DFT results

- quartz (SiO2) in P3221, No. 154, germanium substitutional on silicon next to a fluorine substitutional on oxygen, charge -1: r2SCAN Bader charge on a single O atom at 4.1 Å from the defect centre -1.63 e, Bader charge on a single Si atom at 4.1 Å from the defect centre 3.25 e
- clean (0001) face of Al2O3 in the alpha phase, O atom (bonded to Mo, and to Al of the surface) of intact adsorbed MoOCl4, coverage 0.73 per nm²: r2SCAN on r2SCAN+rVV10 geometries (remark: partly dissociated, with a bond stretched by over 18%; a bond of the surface opens; less sure, as electrons probably drifted into a level that the hole pulls down) net Bader charge of the core-ionized oxygen atom, core-hole charge included -0.65 e, Bader electrons gained by the adsorbate upon core-hole creation (overestimates the charge transfer) 0.41
- fluorinated m-HfO2(-111) at a coverage of 18.3 F atoms nm⁻², O atom (bonded to Ru; one of 3 alike) of intact adsorbed RuO4, coverage 0.76 per nm²: r2SCAN on r2SCAN+rVV10 geometries (remark: the surface is metastable, as it has a lower form; a bond of the surface opens; less sure, as electrons probably drifted into a level that the hole pulls down) net Bader charge of the core-ionized oxygen atom, core-hole charge included -0.33 e, Bader electrons gained by the adsorbate upon core-hole creation (overestimates the charge transfer) 0.32